Q: What does HSE06 give for RbMnAs [P4/nmm]?
A: The theoretical electronic band gap is 1.71 eV.

Task: estimate the r2SCAN result for Ca₅YNi₃O₁₂ [C2].
Answer: density 4.44 g/cc, formation energy with respect to competing phases 60 meV atom⁻¹ and E_coh per atom 5.36 eV atom⁻¹

Task: estimate the r2SCAN+rVV10 result for Cs₈AuTl₃In₅Ga₃ [R3̄].
Answer: density 5.42 g/cc, formation energy with respect to competing phases 21 meV atom⁻¹ and E_coh per atom 2.24 eV atom⁻¹

Task: estimate the r2SCAN result for Zr₄TaNbN₆ [R3m].
Answer: volume per atom 11.5 Å3/atom

Task: estimate the r2SCAN+U result for Ni₂WO₆ [P3].
Answer: density 5.58 g/cc and formation energy with respect to competing phases 72 meV atom⁻¹

Task: estimate the r2SCAN+rVV10 result for CuTiO₂(TeO₃) [P1̄].
Answer: volume per atom 13.0 Å3/atom

Q: What does r2SCAN give for the LiMnP (101̄2) surface [P6̄2m]?
A: The surface energy is 0.91 J m⁻².

Task: estimate the r2SCAN result for BaSr₅As₃ [P1̄] (remark: the magnetic order is undecided).
Answer: net spin moment 0.07 μB per atom

Task: estimate the r2SCAN result for MoGa₂As₄ [I4̄].
Answer: volume per atom 24.1 Å3/atom

Task: estimate the r2SCAN+U result for MoAsO4 [Cc].
Answer: density 5.03 g/cc and formation energy with respect to competing phases 50 meV atom⁻¹

Q: What does r2SCAN give for Mn₂FeS₃ [I4/mmm]?
A: The volume per atom is 16.7 Å3/atom.

Q: What does r2SCAN give for Y₂CuHfO₆ [P2₁/c]?
A: The volume per atom is 12.2 Å3/atom.